In experiments on CaNi5 (P6/mmm), the density is 6.5 g/cm³. r2SCAN meta-GGA predicts that CaNi5 (space group Cmcm) has a crystal density of 6.42 g cm⁻³, an energy relative to competing phases of 74 meV atom⁻¹, an atomization energy per atom of 4.23 eV/atom and a density of states at the Fermi level of 1.12 per eV per atom. DFT-LDA predicts that a (130) slab of lanthanum nickel carbide La₂NiC (space group Cmcm) (nonmagnetic calculation) has an E_surf of 0.92 J m-2. r2SCAN meta-GGA gives the potassium hafnium palladium phosphide K₂Hf₃Pd₉P₇ (space group P6̄) an average volume per atom of 16.5 A^3/atom. r2SCAN meta-GGA predicts that KPd₂ intermetallic (space group P6₃/mmc) has a shear elastic modulus of 27 GPa and a modulus of elasticity of 73 GPa. Experimentally, HgO (Pnma) has a density of 11.1 g/cm³ (montroydite, orthorhombic, 277 K) and a cohesive energy of 401.32 kJ/mol (298 K). r²SCAN+rVV10 gives montroydite (HgO) (space group Pnma) a crystal density of 11.23 g cm⁻³, an energy relative to competing phases of -414 meV atom⁻¹ and an atomization energy per atom of 2.24 eV/atom. HSE06 hybrid DFT gives RaSn12Te13 (space group P1) a theoretical bandgap energy of 0.66 eV. r2SCAN meta-GGA predicts that Ag₃SiO₄ (space group P4/nmm) has a ΔEf of -1.18 eV/atom. r²SCAN+rVV10 gives the europium ruthenium hydride Eu₂RuH₆ (space group Fm3̄m) a theoretical bandgap energy of 0.09 eV. r2SCAN meta-GGA gives V₅FeNi₂ intermetallic (space group P4̄m2) an average volume per atom of 12.3 A^3/atom. HSE06 hybrid DFT gives CaMg4O5 (space group R-3m) a theoretical direct gap Eg^dir of 6.13 eV. r²SCAN+rVV10 predicts that the niobium molybdenum indium boride Nb₃Mo₂In₂B₅ (space group Cmcm) has a crystal density of 7.86 g cm⁻³, an energy relative to competing phases of 27 meV atom⁻¹, an atomization energy per atom of 6.35 eV/atom and a density of states at the Fermi level of 0.34 per eV per atom. r²SCAN+U predicts that Na₂CaLa₂V₃O₁₃ (space group P2₁/m) has a crystal density of 3.93 g cm⁻³ and an energy relative to competing phases of 76 meV atom⁻¹. r²SCAN+rVV10 gives CsKSn2O3 (space group R-3m) an average volume per atom of 23.2 A^3/atom. r2SCAN meta-GGA predicts that the cerium zirconium oxide Ce₂ZrO₆ (space group Ccce) has a magnetic moment of 0.00 μ_B/atom. r2SCAN meta-GGA gives a (012̄) slab of Sn₂(AsO₄)(PO₄)(OH)₂·2H₂O (space group P1̄) an E_surf of 0.61 J m-2. r2SCAN meta-GGA predicts that the iron aluminum antimonide FeAl₃Sb₄ (space group P4̄m2) has a shear elastic modulus of 24 GPa and a modulus of elasticity of 63 GPa. r2SCAN meta-GGA predicts that Zr4Pt13Au3 (space group Pmm2) has an average volume per atom of 16.4 A^3/atom. r2SCAN meta-GGA predicts that HfCoGa (space group P-62m) (remark: the magnetic order is undecided) has a largest local moment of 0.90 μ_B, a saturation magnetization of 0.07 T, an absolute spin polarisation at the Fermi level of 0.00 % and a magnetic energy difference ΔE = E_other − EFM (lowest-energy other order) of -19 meV per magnetic atom. r²SCAN+rVV10 gives interstitial H in rock-salt ScBi (space group Fm-3m) a single-atom hydrogen binding energy in the host of -0.90 eV, a change in cell volume induced by one extra hydrogen atom of 1.3 Å^3 and a change in total magnetization of the cell upon insertion of one H atom of 0.00 μ_B. r2SCAN meta-GGA gives CdSc₄Hf(AsO₄)₆ (space group Cm) a shear elastic modulus of 69 GPa and a modulus of elasticity of 181 GPa. r2SCAN meta-GGA predicts that the nickel rhodium oxide NiRhO₃ (space group R3c) has a magnetic energy difference ΔE = E_other − EFM (lowest-energy other order) of 51 meV per magnetic atom. r²SCAN+U predicts that the manganese oxide Mn₁₁O₁₂ (space group P4/nmm) has a crystal density of 5.17 g cm⁻³, an energy relative to competing phases of 24 meV atom⁻¹ and a density of states at the Fermi level of 0.11 per eV per atom. r2SCAN meta-GGA gives CrZr3N6 (space group Cmc21) a ΔEf of -1.35 eV/atom. r2SCAN meta-GGA predicts that the (20-21) surface of W2RuN (space group P63/mmc) (remark: perhaps lowered by a distortion) has an E_surf of 2.39 J m-2.